Compound, Case, Functional, Breaking platinum–carbon bond distance [Å], Pt–C Mayer BO (bond being broken), Breaking silicon–hydrogen bond distance [Å], Si–H Mayer BO (bond being broken), d(Pt–H) of the forming bond [Å], Forming-bond Pt-H Mayer BO
transition state of the gas-phase ligand exchange Pt(MeCp)(CH3)3 + SiH(CH3)3 → PtH(MeCp)(CH3)2 + Si(CH3)4, reaction path with 2S+1 = 1, ωB97X-D3(BJ), 2.22, 0.54, 1.98, 0.30, 1.64, 0.57